* Tb3Cr3Ag (space group Pnma): PBE (remark: 4f levels left out) calculated E_CBM − E_VBM over the mesh k-points only (may exceed the true E_g, taken as 0 if below 0.1 eV) 0.00 eV